DFT results

Q: What does BLYP give for ordered Sn0.5Ge0.5 (space group P4/nmm, No. 129)?
A: The energy of formation is 0.4 eV per atom.

Task: estimate the optB88-vdW result for La2Ni4ZnGe3 (space group P-4m2, No. 115) (remark: doubtful: it includes the strain energy of another functional's geometry).
Answer: energy of formation -0.6 eV per atom

Task: estimate the DFT (LDA) result for ordered CdSe0.25S0.5Te0.25 (space group Pm, No. 6).
Answer: energy of formation -0.5 eV per atom

Task: estimate the r2SCAN+rVV10 result for Ti6W3NiPd2 (space group Immm, No. 71).
Answer: energy of formation -0.2 eV per atom

Task: estimate the optPBE-vdW result for CaPt2SiGe (space group I4mm, No. 107).
Answer: energy of formation -0.8 eV per atom

Task: estimate the DFT (LDA) result for Zr4Ge2CN (space group P-3m1, No. 164).
Answer: energy of formation -1.2 eV per atom

Q: What does optPBE-vdW give for CaAgSCl (space group R3m)?
A: The energy of formation is -1.5 eV per atom.

Task: estimate the DFT-r2SCAN result for Ba2SbBr (space group R-3m, No. 166).
Answer: energy of formation -1.8 eV per atom

Task: estimate the DFT-r2SCAN result for W3N2 (space group R-3c, No. 167).
Answer: energy of formation 0.0 eV per atom

Q: What does DFT-HSE06 give for Ti2Co2Al (space group Immm)?
A: The energy of formation is -0.2 eV per atom.

Task: estimate the DFT (LDA) result for Sr4SeSBr4 (space group C2/m).
Answer: energy of formation -2.3 eV per atom

Q: What does optPBE-vdW give for ordered FrAu3Se1.5S0.5 (space group Cm, No. 8)?
A: The energy of formation is -0.5 eV per atom.